DFT results

Within r²SCAN, a (11$\bar{2}$0) slab of SrRuFeO$_6$ (space group P312, No. 149) (5.0 Å thick) is found to have a CBM depth below vacuum of 5.21 eV. SrCaCo4B4 (space group F222) was studied in PBEsol, where its mean atomic volume equals 12.2 Å3/atom.